Computed values

orthorhombic HfNbV2C4 (#25) was studied in HSE06 hybrid DFT, where its enthalpy of formation equals -0.61 eV/atom. Within r²SCAN+D3(BJ), BaAgAuF6 (C2) is found to have an enthalpy of formation of -2.17 eV/atom. Within HSE06 hybrid DFT, monoclinic KSc2NbO6 (#12) is found to have an enthalpy of formation of -3.03 eV/atom. rhombohedral Au2In2PbSb (#160) was studied in SevenNet-l3i5 (machine-learned potential), where its enthalpy of formation equals -0.14 eV/atom. cubic sodium tetrathiotantalate (#215) was studied in PET-MAD-S 1.6 (machine-learned potential), where its enthalpy of formation equals -1.32 eV/atom. tetragonal Ca2La2Ru (#123) was studied in DFT (PBEsol), where its enthalpy of formation equals -0.08 eV/atom. Within r2SCAN meta-GGA, trigonal ordered Cd0.5Zn0.5S (#156) is found to have an enthalpy of formation of -0.85 eV/atom. orthorhombic Sr3PbS4 (#47) was studied in r²SCAN+rVV10 (remark: doubtful: it includes the strain energy of another functional's geometry), where its enthalpy of formation equals -2.08 eV/atom. trigonal Hf2SnS6 (#164) was studied in DFT (PBEsol) (remark: doubtful: it includes the strain energy of another functional's geometry), where its enthalpy of formation equals -1.24 eV/atom. Within DFT (PBEsol), orthorhombic SiSeS (#24) is found to have an enthalpy of formation of -0.53 eV/atom. Within r2SCAN meta-GGA, tetragonal CdNbIr2 (#123) is found to have an enthalpy of formation of -0.31 eV/atom. Within DFT (PBEsol), Ga2Si2O7 (C2/m) is found to have an enthalpy of formation of -2.41 eV/atom. rhombohedral NaLiSe (#166) was studied in MACE-MPA-0 (machine-learned potential), where its enthalpy of formation equals -1.04 eV/atom. Within PET-MAD-S 1.6 (machine-learned potential), orthorhombic GaAl3As3P (#25) is found to have an enthalpy of formation of -0.60 eV/atom. Within PBEsol+D3(BJ), Na4SrAs2 (R-3m) (remark: doubtful: it includes the strain energy of another functional's geometry) is found to have an enthalpy of formation of -0.60 eV/atom. orthorhombic Zr2PtCuAl4 (#38) was studied in TM (remark: doubtful: it includes the strain energy of another functional's geometry), where its enthalpy of formation equals -0.63 eV/atom. Within rev-vdW-DF2, tetragonal K2TaSBr5 (#107) is found to have an enthalpy of formation of -1.56 eV/atom. Within r2SCAN meta-GGA, monoclinic KIBr (#12) is found to have an enthalpy of formation of -1.39 eV/atom. Within r²SCAN+rVV10, trigonal TiMn2O6 (#162) (remark: not the ground state) is found to have an enthalpy of formation of -2.50 eV/atom. tetragonal Mg2SiGeAs4 (#82) was studied in DFT-LDA, where its enthalpy of formation equals -0.28 eV/atom. Pt2AuAl (P4/mmm) was studied in r²SCAN+rVV10, where its enthalpy of formation equals -0.57 eV/atom. Within r²SCAN+D3(BJ), orthorhombic Al2S2Se (#44) (remark: doubtful: it includes the strain energy of another functional's geometry) is found to have an enthalpy of formation of -1.19 eV/atom. Within MACE-MPA-0 (machine-learned potential), rhombohedral ordered Si1.5Ge1.5N4 (#166) is found to have an enthalpy of formation of -0.53 eV/atom. tetragonal LaAu2Zn2 (#139) was studied in MACE-MPA-0 (machine-learned potential), where its enthalpy of formation equals -0.57 eV/atom. orthorhombic zinc silicate (#74) was studied in r²SCAN+rVV10, where its enthalpy of formation equals -2.17 eV/atom. As measured, Zn2SiO4 (R-3) has a formation enthalpy of -1636.7 kJ/mol (298 K). Within rev-vdW-DF2, monoclinic GaIn2SbTe6 (#6) (remark: doubtful: it includes the strain energy of another functional's geometry) is found to have an enthalpy of formation of -0.18 eV/atom. Al4PAsSb2 (P-4m2) was studied in SCAN+rVV10, where its enthalpy of formation equals -0.36 eV/atom. Within vdW-DF2, tetragonal lithium metathioborate (#122) is found to have an enthalpy of formation of -0.96 eV/atom. orthorhombic Ga3Al2AsBi4 (#44) was studied in HSE06 hybrid DFT, where its enthalpy of formation equals -0.10 eV/atom. Within DFT-LDA, trigonal Ti2Mo2S5Se3 (#156) is found to have an enthalpy of formation of -1.09 eV/atom. C16 RhZr2 was studied in RPA@r²SCAN (remark: doubtful: it includes the strain energy of another functional's geometry), where its enthalpy of formation equals -0.54 eV/atom. Within AM05, tetragonal Zr2TiAu (#123) is found to have an enthalpy of formation of -0.30 eV/atom.